| compound | space group | case | method | remark | result |
|---|---|---|---|---|---|
| tetragonal Na3PaF8 | I4/mmm | - | GGA-PBEsol | without LO-TO splitting | highest phonon wavenumber at q = 0 (without LO–TO splitting) 533 cm^-1 |
| orthorhombic AuYH4 | Cmmm | 4.5 GPa | GGA-PBEsol | - | calculated band gap E_g 0.00 eV |